4Hb-TaS₂, Ge at the Ta position (Ge_Ta) (site 1 of 2), site fraction 1/12 by rVV10 => length of lattice vector a 3.424 angstrom, c lattice constant 23.73 angstrom, average bond length at the dopant site (6 nearest neighbors) 2.512 angstrom, change in cell volume per atom 1.662 %
ordered Sr₀.₅Ca₀.₅CuAs (space group P-3m1, no. 164) by r²SCAN => length of lattice vector a 4.203 angstrom, c lattice constant 8.248 angstrom
Hf2 N6 Ti1 Zr3 (space group C2/m, no. 12), Ta at the Hf position (Ta_Hf), site fraction 1/6 by r²SCAN => length of lattice vector a 5.509 angstrom, cell length b 9.549 angstrom, c lattice constant 5.538 angstrom, average bond length at the dopant site (6 nearest neighbors) 2.217 angstrom, change in cell volume per atom -0.625 %
Ir1 O1 Ti3 (space group Cmcm, no. 63), Ru at the Ir position (Ru_Ir), site fraction 1/6 by r²SCAN => length of lattice vector a 2.995 angstrom, cell length b 10.84 angstrom, c lattice constant 8.258 angstrom, average bond length at the dopant site (8 nearest neighbors) 2.634 angstrom, change in cell volume per atom -0.105 %
C7 Mo3 Nb2 W2 (space group P3m1, no. 156) by r²SCAN => length of lattice vector a 2.947 angstrom, c lattice constant 19.90 angstrom
ordered In₀.₂₅Ga₀.₇₅P₀.₅As₀.₅ (space group P-4m2, no. 115), N at the P position (N_P), site fraction 1/8 by r²SCAN => length of lattice vector a 3.961 angstrom, c lattice constant 11.23 angstrom, average bond length at the dopant site (4 nearest neighbors) 2.074 angstrom, change in cell volume per atom -3.222 %
ferroelectric LiTaO3 (space group R3c), As substituting for Li, 1 in 8 by r²SCAN => length of lattice vector a 5.234 angstrom, c lattice constant 13.63 angstrom, change in cell volume per atom 2.562 %
Ca1 Ge1 Pt1 (space group P2₁3, no. 198), Na at the Ca position (Na_Ca), site fraction 1/8 by GGA-PBEsol => length of lattice vector a 6.438 angstrom, average bond length at the dopant site (20 nearest neighbors) 3.610 angstrom, change in cell volume per atom 0.289 %